Calculated properties

ordered In0.25Al0.75P [No. 115], Hg_{Al} (site 1 of 2), 1 in 12 by hybrid DFT (HSE06) => substitution energy E_sub 2.8 eV
ScCu5 [No. 191], Zn_{Cu} (6-fold site), 1 in 30 by r2SCAN+rVV10 => substitution energy E_sub -0.2 eV
NbWMo2Te8 [No. 6], As_{Te} (site 7 of 8), 1 in 32 by r2SCAN+D3(BJ) => substitution energy E_sub 0.4 eV
PdAu6 [No. 123], Hg_{Au} (10-fold site), 1 in 24 by PET-OMAD-S (machine-learned potential) => substitution energy E_sub -0.3 eV
Fe5GaP [No. 123], Ni_{Fe} (12-fold site), 1 in 20 by PET-OMat-S (machine-learned potential) => substitution energy E_sub -0.1 eV
MgPt7Sb2P2 [C2/m], Sn substituting for Sb, 1 in 8 by PET-OMat-S (machine-learned potential) => substitution energy E_sub -0.1 eV
YHBrI [No. 187], La_{Y} (site 2 of 2), 1 in 8 by HSE06+D3(BJ) => substitution energy E_sub -0.1 eV
Y3Co7Si2 [No. 12], Ga_{Si}, 1 in 6 by MACE-MPA-0 (machine-learned potential) => substitution energy E_sub 1.0 eV
Cu2HgSnTe4 [No. 121], In_{Cu}, 1 in 8 by BLYP (remark: doubtful: it includes the strain energy of another functional's geometry) => substitution energy E_sub -0.4 eV
hexagonal BaFeO3, Mn_{Fe} (site 2 of 2), 1 in 6 by optB88-vdW (remark: doubtful: it includes the strain energy of another functional's geometry) => substitution energy E_sub -1.2 eV
Zr4FeCo [No. 97], Mo_{Zr}, 1 in 16 by hybrid DFT (HSE06) => substitution energy E_sub 1.1 eV
FrMnBr3 [No. 194], S_{Br}, 1 in 18 by DFT (PBEsol) (remark: not the ground state) => substitution energy E_sub 1.3 eV
Ba2CuZn3Sn4 [No. 21], Ge_{Sn} (site 1 of 3), 1 in 12 by DFT (PBEsol) => substitution energy E_sub 0.2 eV
wurtzite-stannite Cu2ZnGeS4, Cl_{S} (site 1 of 3), 1 in 16 by DFT (r2SCAN) => substitution energy E_sub 0.6 eV
CdZn2Se3 [No. 119], Al_{Cd}, 1 in 5 by hybrid DFT (HSE06) (remark: doubtful: it includes the strain energy of another functional's geometry) => substitution energy E_sub 1.0 eV
Ca2PtPd3Ga4 [No. 21], Si_{Ga} (site 2 of 3), 1 in 12 by PET-OMat-S (machine-learned potential) => substitution energy E_sub 0.2 eV